## non-crystalline In–Ga–Zn oxide with [In]:[Ga]:[Zn] = 4:2:3, O atom (bonded to 3 In and 1 Ga; 3.34 Å from the defect) at interstitial H (charge -1; as a hydroxyl; nearest metals In at 2.6 Å, In at 2.8 Å, Zn at 2.8 Å, In at 2.9 Å and Zn at 3.0 Å)
LAK on r2SCAN geometries results
remark: such values missed their lab check; a learned potential made the glass; it may ionize in a larger cell; metals trap two of the electrons, and in HSE06 such forms are almost never as stable as charge +1
C_Q(¹⁷O): 2.44 MHz

## non-crystalline In–Ga–Zn oxide with [In]:[Ga]:[Zn] = 1:3:6, O atom (bonded to 1 In and 3 Zn; 3.31 Å from the defect) at an O vacancy holding one H (charge -1; as H on metal; the missing O was bonded to 2 In, 1 Ga and 1 Zn; nearest metals In at 2.0 Å, Zn at 2.0 Å, Ga at 2.5 Å, In at 2.6 Å and Zn at 3.1 Å)
LAK on r2SCAN geometries results
remark: such values missed their lab check; a learned potential made the glass; the structure isn't a minimum in HSE06; metals trap two of the electrons, and in HSE06 such forms are almost never as stable as charge +1; includes a lasting rearrangement of the glass
C_Q(¹⁷O): -2.31 MHz